Computed values

gas-phase reaction Ga(dmae) → Ga + dmae, dmae: 2-dimethylaminoethoxo / ωB97M-V//PBE0-D3(BJ) (remark: not checked against measurements) / BDE_298 425.6 kJ/mol / Gibbs energy change on reaction at 298 K and 1 bar 385 kJ/mol / Gibbs energy change on reaction at 500 K and 1 bar 356 kJ/mol / Gibbs energy change on reaction at 700 K and 1 bar 327 kJ/mol